Computed values

| crystal | case | functional | remark | threshold recoil energy [eV] | ratio of the threshold recoil energy to the frozen-atom removal energy |
|---|---|---|---|---|---|
| clean Si(100)-p(2×2) buckled-dimer surface after addition of 10.2 F atoms per nm² | recoil ejection of SiF2 from the surface, COM kick to SiF2 along the outward normal, 2 Si-Si bonds to slab, group's Si at depth 1.49 Å from topmost atom, A_cell = 1.18 nm², T = 0 K | r2SCAN molecular dynamics | this method missed its lab check on differences between elements' cohesive energies; may be off, as the trajectory didn't conserve energy well; the threshold for a recoil of one of its atoms alone could be quite different | 5.15 | 1.49 |